Within r²SCAN, the Liᵢ⁰ defect in MgO₆Zn₅ [P3m1] (36-atom cell) is found to have a theoretical gap between filled and empty levels of 0.000 eV.
Within GFN1-xTB (tight binding), Al substituting for Si in SiGe [R-3m] (under -1% of biaxial strain in the (0001) plane ({111} on the underlying cubic axes), 7.14% Al) is found to have a theoretical gap between filled and empty levels of 0.000 eV.